Calculated properties

Compound, Symmetry, Method, Pd–Br nearest-neighbor distance [Å], Hg–Br nearest-neighbor distance [Å], Rb–Br nearest-neighbor distance [Å]
PdHgRbBr₅, C2/c, r2SCAN+rVV10, 2.45, 2.56, 3.44